DFT (PBEsol) run on Cs₂Rb₂OBr₂ (No. 139) finished: Rb₄OBr₂–Cs₄OBr₂ mixing energy (I4/mmm endmembers as reference) = -28.45 meV per atom